Simulation summary

SnSiO4 (space group P-6m2) / PET-OMat-S (machine-learned potential) / cell volume per atom 23 A^3/atom
Ti3HfCN3 (space group No. 38), ε_biax = +1.5% in the (100) plane / PBE / cell volume per atom 11 A^3/atom